{"compound": "InGaZnO4 with an amorphous structure", "system": "In atom (bonded to 6 O; 3.90 Å from the defect) at an O vacancy (charge 0; the missing O was bonded to 2 In and 1 Zn; nearest metals In at 1.7 Å, In at 2.0 Å, Zn at 2.6 Å, Ga at 3.4 Å and Ga at 3.7 Å)", "method": "r²SCAN", "remark": "such values missed their lab check, which had only other elements; a learned potential made the glass", "C_Q (e²qQ/h) of ¹¹⁵In [MHz]": 176, "asymmetry parameter of the nuclear quadrupole interaction": 0.83}